[r2SCAN+rVV10] pristine GaAs(110) surface, etch step (*AsF)(*F)GaF2 → the surface without it + GaF3(g) (GaF3 leaving; once the site has reacted with 3 F2), 1.35 nm² cell (remark: the saddle covers only part of the step): gallium-arsenic distance in the transition-state geometry, for the bond that breaks = 2.93 Å, fluorine-gallium distance in the transition-state geometry, for the bond that breaks = 2.04 Å, lower-bound estimate of the imaginary harmonic frequency at the transition state = 60 cm-1